Simulation summary

We ran WC on YScInN3 (space group No. 156) (remark: doubtful: it includes the strain energy of another functional's geometry) and found that its E_form is -1.4 eV per atom.